Formula & Symmetry & Case & Method & Acceptor ionisation energy (E_A − E_V) [eV] & Deepest defect level measured from the nearest band edge [eV] \\
\hline
orthorhombic BeCdTe2 & Pna21, No. 33 & As atom occupying a Te lattice site (As(Te)) & r2SCAN+rVV10, against HSE06's band edges & 0.44 & 0.44 \\
monoclinic Cu2SiS3 & - & Be atom occupying a Si lattice site (Be(Si)) & r2SCAN, against HSE06's band edges & 0.17 & 0.55 \\
diamond cubic elemental silicon & Fd-3m, No. 227 & substitutional In impurity (In(Si)) & r2SCAN, against HSE06's band edges & 0.24 & 0.24 \\
SiTeS & P21/c & In on Si's site & r2SCAN+rVV10, against HSE06's band edges & 0.83 & 0.83 \\